Computed values

MgTi$_{2}$Au$_{3}$ (P4/mmm, #123) by LDA+SOC → net magnetic moment 0.00 μB per atom
Ti$_{6}$Ga$_{2}$C (P4/mmm, #123) by PET-MAD-S 1.6 (machine-learned potential) → elastic constant C44 57.85 GPa, Poisson's ratio (Hill average) 0.311, longitudinal speed of sound in a polycrystal 6.005 km/s, transverse speed of sound in a polycrystal 3.142 km/s, elastic Debye temperature 423.6 K